1. CrFeMnSi (F-43m, no. 216): r²SCAN+SOC orbital magnetic moment of chromium with spins along the a axis -0.007 Bohr magnetons, orbital magnetic moment of manganese with spins along the a axis 0.013 Bohr magnetons, orbital magnetic moment of iron with spins along the a axis -0.011 Bohr magnetons